| Crystal | Space group | Method | Result |
|---|---|---|---|
| ZrPd5Pt2 | Pbam | DFT-r2SCAN | average net Bader charge per Zr atom 1.89 e; average net Bader charge per Pd atom -0.15 e; average net Bader charge per Pt atom -0.56 e |
| LiHgPdF$_{6}$ | P4$_{2}$nm, #102 | DFT-r2SCAN | average net Bader charge per Li atom 0.93 e; average net Bader charge per Hg atom 1.37 e; average net Bader charge per Pd atom 1.62 e; average net Bader charge per F atom -0.65 e |